First-principles data

Li2NPZn2 (space group P-4m2); PET-OMAD-S (machine-learned potential) (remark: doubtful: the cell and its end members may not have kept one structure); mixing enthalpy with respect to F-43m LiZnP and F-43m LiZnN 108.8 meV/atom